Simulation summary

When a Pd(001)/BaO-ended cubic perovskite-type BaSnO$_3$(001) stack is calculated with r²SCAN+rVV10 (remark: this method failed a lab check: a work of adhesion's change between two substrates), the work of separation is 1.02 J/m², the work of adhesion (at most twice the metal's surface energy) is 1.02 J/m² and the contact angle is 121 degrees.

When the InSe(0001) (R3m)/Bi$_2$In$_4$S$_9$(101) (P2$_1$/m) interface is calculated with r²SCAN+rVV10, the work of separation is 0.20 J/m², the shortest distance across is 3.39 Å and the interface dipole is -0.15 eV.

When the orthorhombic LaCrO3(110)/monoclinic Ta2O5(100) interface is calculated with r²SCAN+rVV10, the work of separation is 1.83 J/m², the shortest distance across is 1.95 Å and the interface dipole is -2.33 eV.

When the Tc(0001) (P6$_3$/mmc)/Cd$_2$GeAs$_4$(100) (Pnma) interface is calculated with r²SCAN+rVV10 (remark: this method failed a lab check: work of separation), the work of separation is 2.57 J/m².

We ran r²SCAN+rVV10 on I4/mmm WSi2(001) on P-3m1 ZrS2(0001) (remark: this method failed a lab check: work of separation) and found that its work of separation is 0.92 J/m².

We ran r²SCAN+rVV10 on Fd-3m PrMg2(100) on P42/mnm RuO2(110) and found that its work of separation is 4.05 J/m², its shortest distance across is 1.94 Å and its contact potential is -2.42 eV.

We ran r²SCAN+rVV10 on the RbTmO$_2$(10-14) (R-3m)/CaMoO$_4$(112) (I4$_1$/a) interface and found that its work of separation is 0.89 J/m², its shortest distance across is 2.32 Å and its interface dipole is -2.51 eV.

We ran r²SCAN+rVV10 on K(110) on SrF2(111) (fluorite structure) (remark: this method failed a lab check: a work of adhesion's change between two substrates) and found that its work of separation is 0.20 J/m², its work of adhesion (at most twice the metal's surface energy) is 0.20 J/m² and its contact angle is 59 degrees.

When the Y$_3$TaO$_7$(110) (C222$_1$)/V$_2$O$_5$(001) (P2$_1$/m) interface is calculated with r²SCAN+rVV10, the work of separation is 0.45 J/m², the shortest distance across is 2.34 Å and the interface dipole is -0.86 eV.

We ran r²SCAN+rVV10 on the hexagonal Re(10-10)/rhombohedral RbLaS2(10-14) interface (remark: this method failed a lab check: work of separation) and found that its work of separation is 1.76 J/m².

When the RbTmO$_2$(10-14) (R-3m)/Gd$_2$O$_3$(110) (Ia-3) interface is calculated with r²SCAN+rVV10, the work of separation is 1.37 J/m², the shortest distance across is 2.19 Å and the interface dipole is -0.73 eV.

When the Ag$_3$PSe$_4$(010) (Pmn2$_1$)/CdAs$_2$(100) (I4$_1$22) interface is calculated with r²SCAN+rVV10, the work of separation is 0.43 J/m², the shortest distance across is 2.49 Å and the interface dipole is -0.31 eV.

We ran r²SCAN+rVV10 on the Si(100) (Fd-3m)/ZnSiAs$_2$(100) (I-42d) interface, lattice match 2 and found that its work of separation is 1.60 J/m², its shortest distance across is 2.39 Å and its interface dipole is -0.48 eV.

We ran r²SCAN+rVV10 on a Cd(0001)/Si-ended A15-type Mo$_3$Si(110) stack and found that its work of separation is 1.46 J/m², its work of adhesion (at most twice the metal's surface energy) is 0.92 J/m², its contact angle is 0 degrees and its spacing is 2.29 Å.

We ran r²SCAN+rVV10 on P42/mnm RuO2(101) on Pnma TaVO5(100) (remark: this method failed a lab check: work of separation) and found that its work of separation is 0.43 J/m².

When the BiVO$_4$(001) (Pbcn)/Ba$_4$Ta$_2$O$_9$(0001) (P6$_3$/m) interface is calculated with r²SCAN+rVV10, the work of separation is 0.26 J/m², the shortest distance across is 2.80 Å and the interface dipole is 1.30 eV.

We ran r²SCAN+rVV10 on a CuZn(110)/C49-type HfSi$_2$(101) stack and found that its work of separation is 2.39 J/m², its work of adhesion (at most twice the metal's surface energy) is 2.39 J/m², its contact angle is 61 degrees and its spacing is 1.77 Å.

We ran r²SCAN+rVV10 on the Y$_2$C(0001) (R-3m)/Co(0001) (P6$_3$/mmc) interface and found that its work of separation is 3.31 J/m², its shortest distance across is 2.73 Å and its contact potential is -1.19 eV.

We ran r²SCAN+rVV10 on the SrZrO$_3$(100) (Pm-3m)/CdZnTe$_2$(001) (P-4m2) [zincblende (100)] interface and found that its work of separation is 0.87 J/m², its shortest distance across is 2.03 Å and its interface dipole is -1.49 eV.

We ran r²SCAN+rVV10 on the ZrS$_2$(0001) (P-3m1)/AlF$_3$(0001) (R-3c) interface and found that its work of separation is 0.15 J/m², its shortest distance across is 2.93 Å and its interface dipole is -0.05 eV.

When the AlP(110) (F-43m)/LaAlO$_3$(110) (Pm-3m) interface is calculated with r²SCAN+rVV10, the work of separation is 2.09 J/m², the shortest distance across is 1.82 Å and the interface dipole is 2.00 eV.

When the TaSi$_2$(0001) (P6$_4$22)/Sb$_2$Te$_2$Se(0001) (R-3m) interface is calculated with r²SCAN+rVV10 (remark: this method failed a lab check: work of separation), the work of separation is 0.91 J/m².

We ran r²SCAN+rVV10 on the Gd$_2$O$_3$(110) (Ia-3)/Cu$_3$TaTe$_4$(110) (P-43m) interface and found that its work of separation is 0.84 J/m², its shortest distance across is 1.91 Å and its interface dipole is -1.17 eV.

When the P$_2$O$_5$(100) (Pnma)/SiO$_2$(01-11) (P3$_2$21) interface is calculated with r²SCAN+rVV10, the work of separation is 0.55 J/m², the shortest distance across is 1.57 Å and the interface dipole is 0.69 eV.

When an Ag(111)/Al-ended aluminium diboride-type AlB$_2$(10−14) stack is calculated with r²SCAN+rVV10, the work of separation is 1.94 J/m², the work of adhesion (at most twice the metal's surface energy) is 1.94 J/m², the contact angle is 55 degrees and the spacing is 1.86 Å.

We ran r²SCAN+rVV10 on P-4m2 InGaAs2(100) [zincblende (110)] on I-43d Th3P4(110) and found that its work of separation is 1.30 J/m², its shortest distance across is 2.30 Å and its interface dipole is 0.42 eV.

We ran r²SCAN+rVV10 on the WN(0001) (P-6m2)/Zr$_2$N$_2$S(0001) (P6$_3$/mmc) interface (remark: this method failed a lab check: work of separation) and found that its work of separation is 3.51 J/m².

When P63/mmc WS2(0001) on R-3m B6O(0001) is calculated with r²SCAN+rVV10, the work of separation is 0.40 J/m², the shortest distance across is 2.43 Å and the interface dipole is -0.05 eV.

We ran r²SCAN+rVV10 on the TbAs(100) (Fm-3m)/FeRh(100) (Pm-3m) interface and found that its work of separation is 3.13 J/m², its shortest distance across is 2.73 Å and its contact potential is -0.31 eV.

When I4/mcm Nb5Si3(100) on I-42m Cu2ZnGeS4(001) is calculated with r²SCAN+rVV10 (remark: this method failed a lab check: work of separation), the work of separation is 2.85 J/m².

We ran r²SCAN+rVV10 on the TbHg(110) (Pm-3m)/HfS$_2$(0001) (P-3m1) interface (remark: this method failed a lab check: work of separation) and found that its work of separation is 1.37 J/m².

We ran r²SCAN+rVV10 on Pm-3m NiAl(110) on Pmn21 Te2SO7(110) (remark: this method failed a lab check: work of separation) and found that its work of separation is 1.22 J/m².